First-principles data

In$_2$Mg in C2/c, no. 15, (001) face, film 6.9 angstroms in thickness by r2SCAN => mean distance to the nearest neighbour 3.173 Å, distance between the film's outermost nuclei 4.816 Å, shortest distance between two atoms 3.143 Å
Al$_6$CuNi$_3$Ru$_2$ in P4mm, no. 99, neutral Ni$_\text{Cu}$ defect, calculated in a cell of 48 atoms by r2SCAN => mean outward shift of the defect site's first shell of neighbours -0.018 Å, largest shift of a host atom 0.034 Å